Calculated properties

1. CrPtPd6 (P4/mmm): PET-OMat-S (machine-learned potential) lowest zone-centre optic mode frequency (negative when imaginary) 79.28 cm⁻¹
2. UCu2P2O10 (C2/m): HSE03 calculated smallest direct gap 3.709 eV, max. atomic spin moment m_s 0.785 Bohr magnetons
3. Ta3Cr3Ge2 (R32): PET-OMat-S (machine-learned potential) (remark: without LO-TO splitting) ω_max(Γ) 270 cm⁻¹
4. InAl7N2As6 (Pmm2): DFT-LDA (remark: doubtful: it includes the strain energy of another functional's geometry) enthalpy of formation -0.48 eV/atom
5. IrCo2Pd2 (P4/n): r2SCAN meta-GGA magnetic moment 1.08 μ_B/atom
6. RbCuSe (P6_3/mmc): HSE12 strong-absorption onset (α = 10 μm⁻¹) 2.738 eV, optical reflectance for 589 nm light 18.03 %, optical constant n at 589 nm 2.430, extinction coefficient k at 589 nm 0.305, optical constant n at 193 nm 1.869, extinction coefficient k at 193 nm 0.879
7. Nb2Co3Cu (R-3m), +1% biaxial strain in the (10-10) plane: SevenNet-0 (machine-learned potential) V/N 13.1 A^3/atom
8. C10H8Br2I2Sb2Pt (P-1): HSE06+D3(BJ) (remark: doubtful: it includes the strain energy of another functional's geometry) enthalpy of formation 0.09 eV/atom
9. zinc-blende magnesium selenide: MACE-MPA-0+D3(BJ) (machine-learned potential) (remark: without LO-TO splitting) ω_max(Γ) 265 cm⁻¹
10. CdGePSb (C2): HSE06 hybrid DFT calculated bandgap energy 0.56 eV
11. RhCoNi2Pt2 (P1), on the lattice of RhCoNi2Ag2: r2SCAN meta-GGA (remark: doubtful: it relaxed to a cell whose proportions differ from the given one's by over 8%) density of states within about 0.2 eV of the Fermi energy 0.924 states/eV per atom, spin polarisation in the vicinity of the Fermi level -62.40 %, max. atomic spin moment m_s 2.227 Bohr magnetons
12. TaVAl6 (Amm2): r2SCAN meta-GGA density 5.427 g/cm³, average nearest-neighbor distance 2.655 Å, unit-cell edge length a 8.382 Å, lattice parameter b 5.364 Å, unit-cell edge length c 16.08 Å